Computed values

1. FeMn2O24P6V3 [P1, No. 1]: r2SCAN+U elastic constant C45 -4.0 GPa, elastic constant C46 0.6 GPa, elastic constant C56 3.4 GPa
2. CuMnO3 [P-1, No. 2]: r2SCAN+U elastic constant C11 339 GPa, elastic constant C12 139 GPa, elastic constant C13 131 GPa, elastic constant C22 302 GPa, elastic constant C23 113 GPa, elastic constant C33 290 GPa
3. AuBaCu [P-6m2, No. 187]: DFT (r2SCAN) elastic constant C11 85.9 GPa, elastic constant C12 47.2 GPa, elastic constant C13 34.6 GPa, elastic constant C33 59.9 GPa, elastic constant C44 23.8 GPa
4. CrGaHfRu [F-43m, No. 216]: DFT (r2SCAN) elastic constant C11 264 GPa, elastic constant C12 125 GPa, elastic constant C44 118 GPa
5. PdSrZn2 [Cmcm, No. 63]: DFT (r2SCAN) elastic constant C11 89.2 GPa, elastic constant C12 27.7 GPa, elastic constant C13 53.3 GPa, elastic constant C22 65.5 GPa, elastic constant C23 21.8 GPa, elastic constant C33 72.8 GPa
6. CaF6Zn2 [P-31m, No. 162]: DFT (r2SCAN) elastic constant C11 135 GPa, elastic constant C12 74.0 GPa, elastic constant C13 67.1 GPa, elastic constant C33 91.7 GPa, elastic constant C44 44.7 GPa, elastic constant C15 11.1 GPa
7. Y3TaB7 [Cmcm]: DFT (r2SCAN) elastic constant C11 346 GPa, elastic constant C12 85.2 GPa, elastic constant C13 77.8 GPa, elastic constant C22 304 GPa, elastic constant C23 90.5 GPa, elastic constant C33 365 GPa
8. C12H24CdCl6N4O2 [P-1]: r2SCAN+rVV10 elastic constant C44 11.1 GPa, elastic constant C55 5.8 GPa, elastic constant C66 11.7 GPa, elastic constant C14 0.6 GPa, elastic constant C15 -1.5 GPa, elastic constant C16 -1.6 GPa
9. chalcopyrite ZnSnN2 [I-42d]: DFT (r2SCAN) elastic constant C11 194 GPa, elastic constant C12 126 GPa, elastic constant C13 127 GPa, elastic constant C33 216 GPa, elastic constant C44 104 GPa, elastic constant C66 101 GPa
10. antiperovskite La3NSn: r2SCAN+rVV10 elastic constant C11 148 GPa, elastic constant C12 41.2 GPa, elastic constant C44 41.6 GPa
11. Se3SnTe2Y6 [C2/m, No. 12]: r2SCAN+rVV10 elastic constant C46 24.6 GPa
12. CHf6 [P-31m, No. 162]: DFT (r2SCAN) elastic constant C11 224 GPa, elastic constant C12 68.4 GPa, elastic constant C13 75.3 GPa, elastic constant C33 232 GPa, elastic constant C44 74.2 GPa, elastic constant C15 4.7 GPa